First-principles data

| compound | symmetry | method | result |
|---|---|---|---|
| NaLiCl2 | R-3m | r2SCAN+rVV10 | wavenumber of the softest optical phonon 125 1/cm; ω_min of the polar optical modes 171 1/cm; width of the range with a negative dielectric constant within the 30–330 cm⁻¹ window 78 1/cm |
| WCI2 | Imm2 | r2SCAN+rVV10 | ρ 7.14 g/cc; decomposition energy (negative if stable) 859 meV per atom; cohesive energy 4.06 eV per atom; total density of states (TDOS) at EF 0.28 per eV per atom |